Computed values

Ni2PTe2 (P63/mmc), sheet, 2 layers by r2SCAN+D3(BJ) -> cleavage energy 0.47 J/m2